Simulation summary

r²SCAN+U+rVV10 run on orthorhombic Sn2VO6 in Pbcn (remark: the magnetic order is undecided) finished: total magnetic moment per atom = 0.1 μB/atom
r²SCAN+rVV10 run on monoclinic Mg3TiSe5 in P2_1/m finished: formation enthalpy = -1.4 eV atom⁻¹
PBEsol+DMFT at 600 K run on monoclinic SrNi2O4 in P2_1/m, double counting: following, kelvin: 600 finished: magnetic-ion contribution to the states at the poorer edge of that gap = 0.00 %
r2SCAN run on trigonal Ni3Mo8N12 in P-31m finished: shear modulus of elasticity = 179 GPa, Young modulus = 448 GPa
r2SCAN run on orthorhombic IrAlSi in Pnma, (011) facet finished: surface energy per unit area = 1.2 J m⁻²
r2SCAN run on cubic palladium ditelluride (PdTe2) in Fd-3m finished: total magnetic moment per atom = 0.0 μB/atom
r2SCAN run on BaGa12O19 in P63mc, (10-10) surface finished: IP = 4.9 eV
r²SCAN+rVV10 run on rhombohedral ScSb3Te6 in R-3m finished: mass density = 6.03 g/cc, energy relative to competing phases = 8 meV/atom, cohesive energy Ec = 3.21 eV atom⁻¹
r²SCAN+U run on rhombohedral In3MoO6 in R3 finished: total magnetic moment per atom = 0.0 μB/atom
r²SCAN+rVV10 run on orthorhombic Sn2NbTe6 in Pcc2 finished: total magnetic moment per atom = 0.0 μB/atom
r2SCAN run on Fe2IrBe in P4/nmm finished: cell volume per atom = 12 Å³ per atom
r²SCAN+rVV10 run on tetragonal Bi2IrVTe6 in I4/mmm finished: mass density = 8.67 g/cc, energy relative to competing phases = 346 meV/atom, cohesive energy Ec = 3.29 eV atom⁻¹, density of states at the Fermi energy = 0.56 per eV per atom
AMSET (on r²SCAN's bands) run on rhombohedral ZnGa4As4S in R3m finished: electron drift mobility in the PV cell = 3238.0 cm² V⁻¹ s⁻¹, μh in the photovoltaic cell = 266.0 cm² V⁻¹ s⁻¹
r2SCAN run on trigonal SrAl2Si2 in P-3m1 finished: shear modulus of elasticity = 46 GPa, Young modulus = 111 GPa
r2SCAN run on orthorhombic FrDy2AlO5 in Pnma finished: mass density = 7.48 g/cc, energy relative to competing phases = 169 meV/atom
r²SCAN+U run on tetragonal NaLaFeO4 in P4/nmm finished: cell volume per atom = 13 Å³ per atom